Computed values

| Formula | Symmetry | Case | Method | Remark | Result |
|---|---|---|---|---|---|
| 3C-SiC | - | $\mathrm{Sb_{C}}$, q = +1, defect density 1×10²⁰ cm⁻³, without phonon-carrier scattering | PBEsol (partly with r2SCAN force constants) + T-matrix and Boltzmann transport | the same calculation in r2SCAN missed its lab check on dopants that give free carriers; the defect's scattering is probably a little low; may not be converged in the phonon mesh | lattice thermal conductivity at 300 K (free paths limited by boundaries to 20 nm) 28.0 W/(m K); lattice thermal conductivity at 300 K (free paths limited by boundaries to 100 nm) 58.7 W/(m K); lattice thermal conductivity at 300 K (free paths limited by boundaries to 1000 nm) 90.6 W/(m K) |
| sapphire (Al$_{2}$O$_{3}$) | - | $\mathrm{Rh_{Al}}$, neutral charge state, defect density 1×10²⁰ cm⁻³ | r2SCAN + T-matrix and Boltzmann transport | this method missed its lab check | lattice thermal conductivity at 300 K (perpendicular to c) 31.1 W/(m K); lattice thermal conductivity at 300 K (along c) 31.9 W/(m K) |
| wurtzite AlN | P63mc | interstitial Mn, charge +1, no free-carrier scattering, 1e20 defects/cm³, averaged over directions | HSE06 (partly with r2SCAN force constants) + T-matrix and Boltzmann transport | the same calculation in r2SCAN missed its lab check on dopants that give free carriers; the defect's scattering is probably a little low | lattice thermal conductivity at 300 K (free paths limited by boundaries to 20 nm) 29.0 W/(m K); lattice thermal conductivity at 300 K (free paths limited by boundaries to 100 nm) 63.0 W/(m K); lattice thermal conductivity at 300 K (free paths limited by boundaries to 1000 nm) 114 W/(m K) |